Calculated properties

| Formula | System | Method | Remark | Gallium-69 contact hyperfine constant [MHz] | ⁶⁹Ga anisotropic hyperfine parameter b (A∥ = a + 2b) [MHz] |
|---|---|---|---|---|---|
| hexagonal gallium mononitride | defect pair of iron incorporated on the gallium sublattice and boron incorporated on the gallium sublattice, charge 0, spin 5/2, about C1 symmetry, nucleus: Ga with 4 N at 1.94 to 1.95 Å, 3.22 Å from the atom with the most spin | DD-PBE0 on HSE06 geometries | the isotropic part lacks core polarization | 7.62 | 1.06 |